Computed values

Mn4ZnF10 (space group R-3m) / r2SCAN+U / Zn 3d electron count per atom (filled states): 10 / Zn 3d-band center vs. VBM (occupied states): -4.42 eV / Mn 3d electron count per atom (filled states): 5.1 / Mn 3d-band center vs. VBM (occupied states): -1.41 eV / F 2p electron count per atom (filled states): 5.7 / F 2p-band center vs. VBM (occupied states): -3.95 eV
V4SnSiC2 (space group P-6m2) / DFT (r2SCAN) / interband ε_2 at 3 eV: 14 / interband ε_2 at 5 eV: 14
potassium cuprate(III) (space group Cmcm) / r2SCAN shifted to the HSE06 gap / refractive index at 589 nm for light polarized along a: 1.54 / refractive index along the b axis at 589 nm: 1.97 / refractive index for 589 nm light polarised parallel to the c-axis: 2.27
Ag2SrGeF8 (space group P2/m) / DFT (r2SCAN) / conduction-band effective mass normal to the (001) plane: 0.51 m_e / electron effective mass along b: 0.54 m_e / m_e*[100]: 0.63 m_e
AlNi5Sc4 (space group P4/mmm) / DFT (r2SCAN) / Drude plasma energy ħΩ_p: 5.08 eV / rms band velocity at the Fermi level: 4.94 ×10⁵ m/s / interconnect figure of merit ρλ: 9.94 ×10⁻¹⁶ Ω m² / minimum plasma frequency: 3.38 eV / plasma frequency along the direction where it is highest: 5.74 eV / resistivity scaling figure of merit ρλ for the best axis: 8.22 ×10⁻¹⁶ Ω m²
La8RhIr4 (space group R-3m) / DFT (r2SCAN) / Drude plasma energy ħΩ_p: 2.79 eV / rms band velocity at the Fermi level: 3.67 ×10⁵ m/s / interconnect figure of merit ρλ: 25.1 ×10⁻¹⁶ Ω m² / minimum plasma frequency: 2.55 eV / plasma frequency along the direction where it is highest: 2.91 eV / resistivity scaling figure of merit ρλ for the best axis: 23.8 ×10⁻¹⁶ Ω m²
Co3Si (space group Pmmn) / DFT (r2SCAN) / net magnetization: 1.00 μ_B/atom
Sr2CaSn6 (space group C2/m) / DFT (r2SCAN) / Drude plasma energy ħΩ_p: 2.85 eV / rms band velocity at the Fermi level: 4.95 ×10⁵ m/s / interconnect figure of merit ρλ: 32.5 ×10⁻¹⁶ Ω m² / minimum plasma frequency: 1.85 eV / plasma frequency along the direction where it is highest: 3.27 eV / resistivity scaling figure of merit ρλ for the best axis: 25.7 ×10⁻¹⁶ Ω m²
MnCe6Si2S14 (space group P3) / DFT (r2SCAN) / net magnetization: 0.48 μ_B/atom
C12H20Ca2CuN6O22 (space group P-1) / r2SCAN+rVV10 shifted to the HSE06 gap / 589 nm refractive index along an indicatrix axis inclined at 37° to a: 1.52 / index of refraction at 589 nm along a principal axis tilted 39° from b: 1.74 / 589 nm refractive index for polarization 24° off the c-axis: 1.79
MnMo2V3 (space group Cmmm) / DFT (r2SCAN) / electric field gradient V_zz at Mn: -0.99 ×10²¹ V/m² / electric field gradient asymmetry η at the manganese nucleus: 0.00 / Mn quadrupolar coupling magnitude: 7.89 MHz / highest nuclear quadrupole resonance frequency of manganese: 2.37 MHz
PuK5O6 (space group C2/m) / r2SCAN shifted to the HSE06 gap / direct optical absorption onset E_onset at 1 μm⁻¹: 3.61 eV / theoretical absorption edge offset above E_g: 0.07 eV / direct optical absorption onset E_onset at 10 μm⁻¹: 3.68 eV / direct contribution to the absorption coefficient at 589 nm: 0.00 per μm / ideal PCE at 0.5 μm absorber thickness (direct transitions only): 0.9 %
CaBa3Sb2O6 (space group P-3m1) / DFT (r2SCAN) / density of states at the Fermi level: 0.26 per eV per atom
Ru2AlSn (space group P4/mmm) / DFT (r2SCAN) / Ru 4d electron count per atom (filled states): 7.7 / Ru 4d-band center vs. E_F (occupied states): -2.11 eV / Al 3p electron count per atom (filled states): 2.0 / Al 3p-band center vs. E_F (occupied states): -3.85 eV / Sn 5s electron count per atom (filled states): 1.1 / Sn 5s-band center vs. E_F (occupied states): -8.84 eV
RbCoOSe (space group P21) / r2SCAN+rVV10 / average QTAIM charge of Rb: 0.81 e / average QTAIM charge of Co: 1.21 e / average QTAIM charge of O: -1.24 e / average QTAIM charge of Se: -0.78 e
BiCe3Na4S8 (space group R-3m) / r2SCAN shifted to the HSE06 gap / refractive index at 589 nm (E ⊥ c): 2.26 / refractive index for 589 nm light polarised parallel to the c-axis: 2.12
Cs3CuBr5 (space group Ibam) / r2SCAN+rVV10 / net magnetization: 0.11 μ_B/atom
SnPb2As2S6 (space group P-3) / r2SCAN+rVV10 shifted to the HSE06 gap / theoretical absorption edge offset above E_g: 0.49 eV / direct optical absorption onset E_onset at 10 μm⁻¹: 1.87 eV / direct contribution to the absorption coefficient at 589 nm: 21 per μm / ideal PCE at 0.5 μm absorber thickness (direct transitions only): 18.4 %
CaPbLa2O6 (space group R3) / r2SCAN shifted to the HSE06 gap / direct optical absorption onset E_onset at 1 μm⁻¹: 4.15 eV / theoretical absorption edge offset above E_g: 0.37 eV / direct optical absorption onset E_onset at 10 μm⁻¹: 4.26 eV / direct contribution to the absorption coefficient at 589 nm: 0.00 per μm / ideal PCE at 0.5 μm absorber thickness (direct transitions only): 0.0 %
GeHTe (space group P-1) / r2SCAN+rVV10 shifted to the HSE06 gap / RI (long-wavelength limit): 4.32 / high-frequency dielectric constant ε_∞: 18.6 / refractive index n (λ = 589 nm): 3.31 / Δn (long-wavelength limit): 2.611 / birefringence Δn at 589 nm: 2.022 / direct optical absorption onset E_onset at 1 μm⁻¹: 0.64 eV
CrBa2F6 (space group Cmce) / r2SCAN+U / theoretical band gap: 2.54 eV
Rh3Zr2Sc (space group P4/mmm) / DFT (r2SCAN) / electric field gradient V_zz at Sc: -0.64 ×10²¹ V/m² / electric field gradient asymmetry η at the scandium nucleus: 0.00 / Sc quadrupolar coupling magnitude: 3.41 MHz / highest nuclear quadrupole resonance frequency of scandium: 0.731 MHz / electric field gradient V_zz at Zr: -0.95 ×10²¹ V/m² / electric field gradient asymmetry η at the zirconium nucleus: 0.00
Pb2O3 (space group R-3c) / hybrid DFT (HSE06) / theoretical minimum direct band gap: 1.96 eV / theoretical band gap with SOC: 1.33 eV / theoretical minimum direct band gap with spin-orbit coupling: 1.95 eV
C10H13ClN2O3S (space group P21) / r2SCAN+rVV10 shifted to the HSE06 gap / direct optical absorption onset E_onset at 1 μm⁻¹: 4.94 eV / theoretical absorption edge offset above E_g: 0.17 eV / direct optical absorption onset E_onset at 10 μm⁻¹: 4.98 eV / direct contribution to the absorption coefficient at 589 nm: 0.00 per μm / ideal PCE at 0.5 μm absorber thickness (direct transitions only): 0.0 %
RbKSeS (space group P3m1) / r2SCAN+rVV10 shifted to the HSE06 gap / theoretical absorption edge offset above E_g: 0.58 eV / direct optical absorption onset E_onset at 10 μm⁻¹: 4.33 eV / direct contribution to the absorption coefficient at 589 nm: 0.00 per μm / ideal PCE at 0.5 μm absorber thickness (direct transitions only): 6.4 %
Cs2KAmCl6 (space group Fm-3m) / r2SCAN+rVV10 / electric field gradient V_zz at Cs: -0.33 ×10²¹ V/m² / electric field gradient asymmetry η at the cesium nucleus: 0.00 / Cs quadrupolar coupling magnitude: 0.027 MHz / highest nuclear quadrupole resonance frequency of cesium: 0.006 MHz / electric field gradient V_zz at K: 0.13 ×10²¹ V/m² / electric field gradient asymmetry η at the potassium nucleus: 0.00
Pa2CeO7 (space group R-3m) / DFT (r2SCAN) / mean atomic volume: 13.5 Å3/atom
C5H4O3N2 (space group Cmc21) / r2SCAN+rVV10 shifted to the HSE06 gap / refractive index at 589 nm for light polarized along a: 1.47 / refractive index along the b axis at 589 nm: 2.10 / refractive index for 589 nm light polarised parallel to the c-axis: 1.88
C16H6Cu2N16 (space group P2_1/c) / hybrid DFT (HSE06) / theoretical minimum direct band gap: 3.08 eV
C12H17NO4S (space group P2_1) / r2SCAN+rVV10 / distance to the convex hull: 127 meV atom⁻¹ / cohesive energy: 4.67 eV per atom / ρ: 1.44 g/cm3
TiZrLa (space group P4/nmm) / DFT (r2SCAN) / mean atomic volume: 25.1 Å3/atom
Zr2Ba3S6 (space group R-3c) / r2SCAN+rVV10 / Re ε_r at 633 nm wavelength: 4.9 / ε_2 at 633 nm: 0.58